With r2SCAN, we obtain for a (110) film of CoTi2Se4 (about 10 Å thick, with S for the outermost Se) an average DOS within approximately ±0.2 eV of the Fermi level of 0.398 states/eV per atom, a spin polarization near the Fermi level of -22.95 % and a largest local magnetic moment (spin contribution) of 1.564 μB.
Calculations on the Co-Cu-Sn compound CoCuSn4 (P4/mmm) with HSE12s yield an average DOS within approximately ±0.2 eV of the Fermi level of 0.313 states/eV per atom.
Calculations on the (10-10) surface of Mn3Ni (P63/mmc) (8.5 Å film) with LDA yield an average DOS within approximately ±0.2 eV of the Fermi level of 0.956 states/eV per atom.
With mBEEF, we obtain for the (010) surface of Ti3VC2N2 (C2/m) (7.5 Å film) (remark: doubtful: the average over energy may be far from the value at the Fermi level itself, and can even change the other way) an average DOS within approximately ±0.2 eV of the Fermi level of 0.469 states/eV per atom.
With PBEsol, we obtain for the (100) surface plane of Sc-Ru-Co compound Sc6RuCo (I4/mmm) (thickness t = 8.9 Å) an average DOS within approximately ±0.2 eV of the Fermi level of 1.387 states/eV per atom, a spin polarization near the Fermi level of 9.38 % and a largest local magnetic moment (spin contribution) of 0.231 μB.
Calculations on the (100) surface plane of Fe-Co compound Fe4Co3 (I4/mmm) (thickness t = 7.0 Å) with LDA yield an average DOS within approximately ±0.2 eV of the Fermi level of 1.018 states/eV per atom, a spin polarization near the Fermi level of -63.50 % and a largest local magnetic moment (spin contribution) of 3.036 μB.
Calculations on the (11-20) surface plane of PdPtGe (palladium platinum germanide) (P3m1) (thickness t = 8.1 Å) with PBEsol (remark: doubtful) yield an average DOS within approximately ±0.2 eV of the Fermi level of 0.539 states/eV per atom.
Calculations on the (100) surface plane of MgMnGe (magnesium manganese germanide) (P4/nmm) (thickness t = 7.7 Å) with PBEsol yield an average DOS within approximately ±0.2 eV of the Fermi level of 0.673 states/eV per atom, a spin polarization near the Fermi level of -4.09 % and a largest local magnetic moment (spin contribution) of 2.717 μB.
Calculations on a PdAsS(001) slab (P2_13) (thickness t = 8.9 Å) with WC yield an average DOS within approximately ±0.2 eV of the Fermi level of 0.449 states/eV per atom.
With HSE06, we obtain for the (010) surface plane of MoNiB2 (molybdenum nickel boride) (P2_1/m) (thickness t = 12.1 Å) an average DOS within approximately ±0.2 eV of the Fermi level of 0.231 states/eV per atom.
With HSE06, we obtain for the (10-10) surface plane of La-Ru-Co compound La2RuCo3 (P6_3/mmc) (thickness t = 4.4 Å) an average DOS within approximately ±0.2 eV of the Fermi level of 0.432 states/eV per atom, a spin polarization near the Fermi level of 35.24 % and a largest local magnetic moment (spin contribution) of 2.007 μB.
With r2SCAN, we obtain for the (010) surface plane of Ta-Nb-Ru compound Ta2Nb3Ru (Cmmm) (thickness t = 6.8 Å) an average DOS within approximately ±0.2 eV of the Fermi level of 1.085 states/eV per atom.